Compound & Space group & System & Method & Remark & Result \\
\hline
SbGaSe$_{2}$Te & R3m & sheet, 1 layer thick & PBEsol+D3(BJ) & doubtful & ionisation energy 4.47 eV \\
Cd2SeTe & P3m1 & - & r2SCAN+D3(BJ) & - & calculated largest energy gap near the Fermi level 0.595 eV; calculated E$_{LUMO}$ − E$_{HOMO}$ 0.595 eV \\